With r2SCAN+D3(BJ)-ATM, we obtain for a neutral Pt-on-Si antisite (6-fold site) in Pt4ScMgSi2 in #38 (24-atom host supercell) a density of states within about 0.4 eV of the Fermi level of 0.365 states/eV per atom.
With HSE06, we obtain for Nb2Mo3 in R-3m a density of states within about 0.4 eV of the Fermi level of 0.459 states/eV per atom.
With r²SCAN, we obtain for SrLa2Ag in P4mm a density of states within about 0.4 eV of the Fermi level of 1.163 states/eV per atom.
With rMGGAC, we obtain for Na replacing Si (site 2 of 2) in Pd2Si in #157 (substituted fraction x = 1/9) a density of states within about 0.4 eV of the Fermi level of 0.287 states/eV per atom.
With PBEsol, we obtain for V2Ga3 in P-1 a density of states within about 0.4 eV of the Fermi level of 0.510 states/eV per atom.
Calculations on the neutral B interstitial in Zr3Hf4N8 in #12 (30-atom host supercell) with GAM yield a density of states within about 0.4 eV of the Fermi level of 0.268 states/eV per atom.
With HSEsol, we obtain for Mg substituting for Cu (next to 4 Al and 4 Cu) in β1-Cu3Al in Fm-3m (1 in 24) a density of states within about 0.4 eV of the Fermi level of 0.227 states/eV per atom.
Calculations on Ga6NAs4Sb in #8 with LDA yield a density of states within about 0.4 eV of the Fermi level of 0.106 states/eV per atom.